DFT results

| Compound | Symmetry | System | Theory | Remark | Ionization energy [eV] | expt. |
|---|---|---|---|---|---|---|
| NaTaO₃ | R3c | (112̄0)-oriented surface, 11.0 Å film | r²SCAN | - | 6.87 | - |
| InGa₄P₅ | Cm | (010)-oriented surface, 5.8 Å film | r²SCAN | - | 5.59 | - |
| rock-salt CaSe | Fm-3m | (001) surface, 14.9 Å film | PBE | - | 4.80 | - |
| SnSiO₄ | Cmmm | (010)-oriented surface, 15.9 Å film | PBE | - | 7.05 | - |
| InGaO₃ | R3̄ | (0001)-oriented surface, 9.5 Å film | PBE0@PBE | - | 7.98 | - |
| GaSe | - | V_Se (q = 0) in a sheet, under +2% of biaxial strain in its plane, 36-atom cell | PBEsol | - | 5.45 | - |
| RbAgHfTe₃ | P2₁/m | (010)-oriented surface, 8.3 Å film | PBE | - | 4.61 | - |
| Bi₂InSbTe₆ | Cm | freestanding sheet, 2 layers | PBE+D3 | doubtful | 4.82 | - |
| SnGeSb₄Se₈ | - | freestanding sheet | LDA | doubtful | 5.44 | - |
| Mg₂SnS₃ | Immm | (010)-oriented surface, 8.2 Å film | optB86b-vdW | - | 4.53 | - |
| SnHfO₄ | I4₁md | (110)-oriented surface, 4.8 Å film | PBE0@PBE | - | 9.40 | - |
| θ-Al2O3 | C2/m | (100) surface, 17.4 Å film | MS2 | - | 6.94 | - |
| CdSiP2 | R3m | (11-20) surface, 3.9 Å film | revPBE | - | 5.50 | - |
| TiSnPtSe₆ | Cm | freestanding sheet, 2 layers | LDA | - | 5.56 | - |
| AlN | Fm3̄m | (110)-oriented surface, 21.5 Å film | HSE06 | - | 5.41 | AlN (P63mc): ionisation energy 9.5 eV (air-exposed epitaxial film, unchanged after sputter and anneal, synchrotron ARUPS) |
| W₂S₃Se | Pm | freestanding sheet, 2 layers | PBE+D3(BJ) | doubtful | 5.19 | - |